{"compound": "potassium tungsten oxide (K2WO4)", "space_group": "C2/m", "system": "(20-1)-oriented surface", "method": "r2SCAN+rVV10", "ionization energy [eV]": 5.18}
{"compound": "beryllium iron selenide (Be26FeSe27)", "space_group": "F-43m", "system": "(110)-oriented surface", "method": "r2SCAN", "ionization energy [eV]": 5.34}